Simulation summary

According to r2SCAN+rVV10+SOC, Pb$_{2}$Zr$_{3}$HfAs$_{2}$ (P$\bar{6}$m2, no. 187) (remark: doubtful: it includes the strain energy of another functional's geometry) has a ΔE relative to the P3m1 configuration of 0.020 meV/atom.

At the HISS level, Th2NAsO (P2/m) (remark: doubtful: it includes the strain energy of another functional's geometry) shows a ΔE relative to the P3m1 configuration of 0.208 meV/atom.

According to HSE12s, Mg$_{4}$BC (P$\bar{3}$m1, no. 164) (P-3m1 order with 100% unlike pairs) (remark: doubtful: it includes the strain energy of another functional's geometry) has a ΔE relative to the P3m1 configuration of -0.183 meV/atom.

According to r2SCAN+SOC, TiZr$_{3}$Sb$_{4}$ (P$\bar{3}$m1, no. 164) (remark: doubtful: it includes the strain energy of another functional's geometry) has a ΔE relative to the P3m1 configuration of 2.486 meV/atom.

According to PET-OMat-S (machine-learned potential), Ga$_{2}$MnV$_{3}$C$_{2}$ (P$\bar{3}$m1, no. 164) (P-3m1 order with 0% unlike pairs) has a ΔE relative to the P3m1 configuration of -5.610 meV/atom.

According to MACE-MPA-0 (machine-learned potential), AlTiN$_{2}$ (Pmmn, no. 59) has a ΔE relative to the P3m1 configuration of -63.86 meV/atom.